First-principles data

Measurements on SnO2 (tetragonal, P42/mnm) find a formation enthalpy of -580.7 kJ/mol (298 K). Calculations on anatase-type tin dioxide (space group I4_1/amd, no. 141) with LDA yield a formation energy from the elements of -1.95 eV atom⁻¹.
Calculations on PbReF6 (space group R-3m, no. 166) with AM05 (remark: doubtful: it includes the strain energy of another functional's geometry) yield a formation energy from the elements of -2.02 eV atom⁻¹.
Calculations on Sr3CuMoO6 (space group C2/c, no. 15) with PBEsol yield a formation energy from the elements of -2.34 eV atom⁻¹.
Calculations on KLaNb2O6 (space group I-42m, no. 121) with vdW-DF-C09 yield a formation energy from the elements of -3.05 eV atom⁻¹.
Calculations on NbRu2Fe (space group P4/mmm, no. 123) with SevenNet-0 (machine-learned potential) yield a formation energy from the elements of -0.15 eV atom⁻¹.
With vdW-DF-C09, we obtain for BaLa2Nb2O9 (space group I4/mmm, no. 139) (remark: doubtful: it includes the strain energy of another functional's geometry) a formation energy from the elements of -3.45 eV atom⁻¹.
With N12, we obtain for Lu4Sb2BiAs (space group R3m) (R3m order with 30% unlike pairs) (remark: doubtful: it includes the strain energy of another functional's geometry) a formation energy from the elements of -0.91 eV atom⁻¹.
With HSE06, we obtain for ordered Hf0.2Ti0.8N (space group I4/mmm, no. 139) a formation energy from the elements of -1.79 eV atom⁻¹.
Calculations on Rh4NiAuZn6 (space group I4/mmm, no. 139) with r2SCAN yield a formation energy from the elements of -0.38 eV atom⁻¹.
With AM05, we obtain for MnNi2 (space group Immm, no. 71) (remark: not the ground state) a formation energy from the elements of 0.00 eV atom⁻¹.
With SevenNet-0 (machine-learned potential), we obtain for Tl2NbBr2I4 (space group I4/mmm, no. 139) (remark: doubtful: it relaxed to a cell whose proportions differ from the given one's by over 8%) a formation energy from the elements of -0.82 eV atom⁻¹.
Calculations on TiVMo2O6 (space group R3, no. 146) with mBEEF (remark: doubtful: it includes the strain energy of another functional's geometry) yield a formation energy from the elements of -2.20 eV atom⁻¹.
With HSE06+D3(BJ), we obtain for Zr3S2SeTe3 (space group R3, no. 146) (remark: doubtful: it includes the strain energy of another functional's geometry) a formation energy from the elements of -1.37 eV atom⁻¹.
Calculations on KAu3S2 (space group R-3m) with vdW-DF-C09 yield a formation energy from the elements of -0.22 eV atom⁻¹.
With SCAN, we obtain for SnGeBi4Te8 (space group C2/m) (remark: doubtful: it includes the strain energy of another functional's geometry) a formation energy from the elements of -0.15 eV atom⁻¹.
With HSE06, we obtain for Li2Al2SiS6 (space group Cc) a formation energy from the elements of -1.22 eV atom⁻¹.